Calculated properties

Within r2SCAN+rVV10, the reaction S-S + HCl → S-Cl + H-S of one molecule with one S-S bond in a-GeS2 (at one 2.06 Å bond picked for a low transition state, with the attacked S bonded to 1 S and 1 Ge, and the leaving S to 2 S at an angle of 107° to the bond, before the molecule comes) (remark: a learned potential made the glass) is found to have a Bader charge on S at the site of attack of -0.35 e and a Bader charge on the leaving S atom of 0.02 e.